gaseous Mo(OH)4
functional: PBE0-D3(BJ)
d_min(Mo-O), central atom to ligand: 1.884 Å
maximum Mo-O distance between the central atom and its ligands: 1.933 Å
central Mo atomic charge from intrinsic atomic orbitals: 1.64 e
QTAIM charge on the central Mo: 2.27 e